Calculated properties

Within r2SCAN+rVV10, the band of the O-H stretch of weakly hydrogen-bonded OH bonded to Si (the lower in wavenumber of 2 such; one mode per cell) at the reacting site before the step O-H* + BCl3 → O-BCl2* + HCl on α-cristobalite SiO2(101) with 4.9 single silanols per nm² (1.6 nm² cell) (remark: not checked against measurements) is found to have an infrared intensity per cell for polarization perpendicular to the surface of 18 km/mol.